HSE06 on r²SCAN geometries run on heavily germanium-doped GaAs (F-43m, 1.4×10²¹ dopant atoms/cm³ on 6.25% of the gallium sites), neutral dopants in a periodic supercell, undoped r2SCAN lattice parameters, without SOC (remark: not checked against measurements) finished: scattering potential of the dopant for conduction electrons (product of cell volume and r.m.s. matrix element, wave vector change 1.11 Å⁻¹, 0.41 eV from the band edge) = 100 eV Å³
HSE06 on r²SCAN geometries run on amorphous InGaZnO4 (a-InGaZnO4), Ga atom (bonded to 4 O at 1.81 to 1.91 Å), melt-quench model no. 3, without defects (remark: such values missed their lab check; a learned potential made the glass) finished: NQCC C_Q for Ga-71 = 21.9 MHz